Formula, Symmetry, Case, Method, DOS within ~0.2 eV of E_F [states/eV per atom], Average v_F [10⁵ m/s]
ZnLa, #221, (110)-plane biaxial strain: -0.5%, LDA (VWN), 1.004, 4.461